{"compound": "O vacancy occupied by a single H atom in amorphous In-Ga-Zn-O (In:Ga:Zn = 1:3:2)", "system": "mean across sites", "method": "HSE06 (relaxed in HSE06)", "remark": "a learned potential made the glass; not checked against measurements", "reaction energy per H for filling the vacancy from H2 gas (negative = favorable), charge state 0 when empty and +1 when filled, Fermi level at the CBM [eV]": 0.06, "reaction energy per H for filling the vacancy from H2 gas (negative = favorable), charge state +2 when empty and +1 when filled, Fermi level at the CBM [eV]": -0.77}
{"compound": "amorphous InGaZnO4 surface at a coverage of 6.9 OH per nm²", "system": "surface O atom (bonded to Ga and 2 Zn; 2.8 Å below the adsorbate-free surface's top heavy atom) beside intact adsorbed pyridine, adsorbed at an areal density of 0.86/nm²", "method": "r²SCAN ΔSCF on r²SCAN+rVV10 geometries", "remark": "its lab check passed, but had no case like this; one small patch, and a learned potential made the glass; the surface is metastable, as it has a lower form; a bond of the surface opens", "O 1s binding energy (referenced to the vacuum level of the adsorbate-free surface, calibrated to one measured line) [eV]": 534.72, "EB(O 1s) − EB(substrate O 1s) [eV]": 0.17, "O 1s XPS shift due to initial-state effects, measured from the substrate's own peak [eV]": -0.23, "O 1s core-level shift from the substrate line (final-state part only) [eV]": 0.40}